Simulation summary

## Cu₃CrSe₄ (P4̄3m)
r²SCAN results
on-site magnetic moment m_Cu: -0.12 Bohr magnetons
on-site magnetic moment m_Cr: 1.76 Bohr magnetons
on-site magnetic moment m_Se: -0.09 Bohr magnetons

## CrTiVTe₄ (Cm)
r²SCAN results
on-site magnetic moment m_Cr: 3.41 Bohr magnetons
on-site magnetic moment m_Ti: 0.98 Bohr magnetons
on-site magnetic moment m_V: 2.44 Bohr magnetons

## CsCdUBr₆ (P312)
r²SCAN+U results
on-site magnetic moment m_U: 2.79 Bohr magnetons

## Y₃Co₂Al₇ (R3̄m)
r²SCAN results
on-site magnetic moment m_Co: 1.24 Bohr magnetons

## Ag₆ReCl₁₂ (R3̄)
r²SCAN+rVV10 results
on-site magnetic moment m_Ag: -0.09 Bohr magnetons
on-site magnetic moment m_Re: 1.36 Bohr magnetons

## Sr₂RhZrO₆ (Fm3̄m)
r²SCAN results
on-site magnetic moment m_Rh: 0.50 Bohr magnetons
on-site magnetic moment m_O: 0.06 Bohr magnetons

## Ti₂Ni₉Zn (P4/mmm)
r²SCAN results
on-site magnetic moment m_Ti: -0.09 Bohr magnetons

## Sc6RuRh (I4/mmm)
r²SCAN results
on-site magnetic moment m_Ru: 0.11 Bohr magnetons
on-site magnetic moment m_Rh: 0.16 Bohr magnetons

## Ge₂VO₆ (C2/c)
r²SCAN+U results
on-site magnetic moment m_V: 0.80 Bohr magnetons

## LiBaHg₂F₈ (P1̄)
r²SCAN results
on-site magnetic moment m_Hg: 0.16 Bohr magnetons

## PaMnAsO (P4/nmm)
r²SCAN results
on-site magnetic moment m_Pa: -0.40 Bohr magnetons
on-site magnetic moment m_Mn: 3.52 Bohr magnetons

## BaFeNpO₅ (C2/c)
r²SCAN+U results
on-site magnetic moment m_Fe: 3.32 Bohr magnetons
on-site magnetic moment m_Np: 1.08 Bohr magnetons

## CoB (I4₁/amd)
r²SCAN results
on-site magnetic moment m_Co: 0.34 Bohr magnetons

## Rb2AgPuBr6 (P21/c)
r²SCAN+U results
on-site magnetic moment m_Pu: 4.81 Bohr magnetons

## Mn(H2SO4)2(HSO4)2 (P21/c)
r²SCAN+U+rVV10 results
on-site magnetic moment m_Mn: 4.26 Bohr magnetons

## Ce₂NiPuS₅ (Cmc2₁)
r²SCAN results
on-site magnetic moment m_Ni: -0.75 Bohr magnetons
on-site magnetic moment m_Pu: 4.59 Bohr magnetons

## Sc₁₂ZnIn₃ (P4/mmm)
r²SCAN results
on-site magnetic moment m_Zn: -0.05 Bohr magnetons

## CsKEu₂Sb₂ (P4mm)
r²SCAN+rVV10 results
on-site magnetic moment m_Eu: 6.91 Bohr magnetons

## Rh₂CoAl (Fm3̄m)
r²SCAN results
on-site magnetic moment m_Rh: 0.52 Bohr magnetons
on-site magnetic moment m_Co: 2.20 Bohr magnetons
on-site magnetic moment m_Al: -0.03 Bohr magnetons

## Ni₃Ir (Pmm2)
r²SCAN results
on-site magnetic moment m_Ir: 0.64 Bohr magnetons

## NaBaVF₆ (P312)
r²SCAN+U results
on-site magnetic moment m_V: 1.55 Bohr magnetons

## Y₄ZrAl₅ (P4/mmm)
r²SCAN results
on-site magnetic moment m_Zr: 0.37 Bohr magnetons

## CoPtO4 (P21/c)
r²SCAN+U results
on-site magnetic moment m_Co: 0.12 Bohr magnetons
on-site magnetic moment m_Pt: 0.24 Bohr magnetons

## Rb2Pt3CmS6 (Fmmm)
r²SCAN+rVV10 results
Cm local moment m_Cm: 6.63 Bohr magnetons

## WMo₂Mn₅B₂ (P4/mbm)
r²SCAN results
on-site magnetic moment m_Mo: -0.06 Bohr magnetons
on-site magnetic moment m_B: -0.03 Bohr magnetons

## Sr₂MnAsO₆ (I4/m)
r²SCAN+U results
on-site magnetic moment m_Mn: 3.33 Bohr magnetons

## ZrTiAuIn (P4mm)
r²SCAN results
on-site magnetic moment m_Zr: -0.07 Bohr magnetons
on-site magnetic moment m_Ti: 0.77 Bohr magnetons

## Zr₄FeCu₃ (P4/mmm)
r²SCAN results
on-site magnetic moment m_Fe: -1.86 Bohr magnetons

## Ti3PdO (I4/mcm)
r²SCAN results
on-site magnetic moment m_Pd: 0.09 Bohr magnetons

## Cs₂CuI₂Cl₄ (I4/mmm)
r²SCAN+rVV10 results
on-site magnetic moment m_Cu: 0.52 Bohr magnetons
on-site magnetic moment m_Cl: 0.10 Bohr magnetons

## NiPt₄Ag (P4/mmm)
r²SCAN results
on-site magnetic moment m_Ni: 1.09 Bohr magnetons

## Li₂EuSiS₄ (I4̄2m)
r²SCAN results
on-site magnetic moment m_Eu: 6.88 Bohr magnetons